DFT results

[GGA-PBEsol] MnCoSn4 (C2/m), Ni substituting for Co, 1 in 4: mean density of states in a window of roughly ±0.4 eV centred on EF = 0.605 states/eV per atom, spin polarization ratio near the Fermi energy = -6.60 %, net μ_spin per cell = 1.861 μ_B, max. atomic spin moment ms = 3.362 μ_B
[GGA-PBEsol] LaNiCu11 (P-1), neutral Ni-on-Cu antisite defect (next to 8 Cu and 2 Ni), 26-atom simulation cell: mean density of states in a window of roughly ±0.4 eV centred on EF = 0.431 states/eV per atom
[r2SCAN+rVV10] LiBa3Ru2O9 (P-3m1), neutral O vacancy (next to 2 Ru), 30-atom cell: mean density of states in a window of roughly ±0.4 eV centred on EF = 0.588 states/eV per atom
[GGA-PBEsol] Fe3Ni (I4/mmm): mean density of states in a window of roughly ±0.4 eV centred on EF = 1.363 states/eV per atom, spin polarization ratio near the Fermi energy = -6.23 %, max. atomic spin moment ms = 2.452 μ_B